Computed values

[r2SCAN+rVV10] platinum monoboride (PtB) [P-6m2]: mass per unit volume = 14.79 g/cm³, energy above the lowest-energy combination of other phases = 289 meV/atom, crystal binding energy relative to isolated atoms = 6.12 eV per atom, electronic DOS g(EF) = 0.31 per eV per atom; vs measured: PtB (hexagonal, P63/mmc): density 17.25 g/cm³ (theoretical density)
[DFT-r2SCAN] Eu₂NF₂ [P-3m1]: mass per unit volume = 7.49 g/cm³, energy above the lowest-energy combination of other phases = 17 meV/atom, crystal binding energy relative to isolated atoms = 5.08 eV per atom, electronic DOS g(EF) = 1.23 per eV per atom